* Sr3Al2As4 (space group C2/c): r²SCAN+rVV10 E_f -1.17 eV/atom
* Ca3P2 (space group P-3m1): DFT (r2SCAN) E_f -1.32 eV/atom [observed: Ca3P2 (phase not stated): formation enthalpy -120.5 kcal/mol]
* BaThN2 (space group P63/mmc): DFT (r2SCAN) E_f -1.43 eV/atom
* AgCd2AlTe4 (space group I-42m): DFT (r2SCAN) E_f -0.50 eV/atom
* spinel ZnIn2O4 (space group Fd-3m): r²SCANh E_f -1.77 eV/atom
* FeAl6Si2 (space group P-62m): DFT (r2SCAN) E_f -0.02 eV/atom
* cubic quadruple perovskite NdMn7O12: DFT (r2SCAN) E_f -2.31 eV/atom
* rock-salt YSb (space group Fm-3m): DFT (PBEsol) E_f -1.21 eV/atom [observed: formation enthalpy -53 kcal/mol (NaCl type)]